Calculations on the reaction Si-H* + SiHCl3 → Si-Cl* + SiH2Cl2 (ligand's swap with surface hydrogen) on Si(100)-(2×1), with one H on each dimer atom (1.18 nm² cell) with HSE06-D3(BJ)//r2SCAN+rVV10 (remark: not checked against measurements) yield an E(pre-reaction complex) − E(surface) − E(gas-phase reactant) of -0.47 eV, a final-state energy with the by-product desorbed, referenced to the isolated reactants of -0.04 eV, a relative energy of the adsorbed product state before desorption (separated reactants = 0) of -0.40 eV and a volatile by-product desorption energy of 0.35 eV.